Computed values

1. SrGe$_{2}$I$_{5}$Br (#8): PET-MAD-S 1.6 (machine-learned potential) (remark: doubtful: it includes the strain energy of another functional's geometry) mixing energy relative to SrGe$_{2}$Br$_{6}$ and SrGe$_{2}$I$_{6}$ in the C2/m structure 14.80 meV per atom